With PBEsol, we obtain for BaCaF4 [R-3m] (on the lattice of SrCaF4) a static permittivity of 7.3.
Calculations on α-cristobalite silica (+4.5% shear strain between [001] and [100]) with LDA yield a static permittivity of 4.2. Measurements on unstrained SiO2 (cristobalite, P41212) find a static permittivity of 3.81 (ceramic, microwave frequency).
With r2SCAN, we obtain for HfPtSn [F-43m] a static permittivity of 18.7.
With LDA, we obtain for CuAu-I GaAlAs2 (remark: doubtful) a static permittivity of 13.4.
With PBE, we obtain for trirutile magnesium antimonate (+1.5% biaxial strain in the (001) plane) (remark: doubtful) a static permittivity of 11.5.
With PBEsol, we obtain for TlScS2 [P6_3/mmc] (+1% biaxial strain in the (0001) plane) a static permittivity of 27.9.
With r2SCAN, we obtain for LiGaMo2O8 [P-1] a static permittivity of 9.6.
Calculations on wurtzite aluminum antimonide [P6_3mc] (+2.25% biaxial strain in the (0001) plane, other dimensions held) with LDA (remark: doubtful) yield a static permittivity of 13.5. Experiment gives unstrained AlSb (F-43m) a static permittivity of 11.21 (300 K, from infrared measurement).
Calculations on Cd4ZnSe5 [Imm2] with PBE (remark: doubtful) yield a static permittivity of 11.9.
Calculations on InAl2N3 [P3m1] with r2SCAN yield a static permittivity of 9.5.
Calculations on InAlN2 [P3m1] with PBE (remark: doubtful) yield a static permittivity of 11.2.
Calculations on ZnTe [F-43m] (+2% biaxial strain in the (001) plane) with PBEsol (remark: doubtful) yield a static permittivity of 11.7. In the lab, unstrained ZnTe (sphalerite, F-43m) shows a static permittivity of 9.67.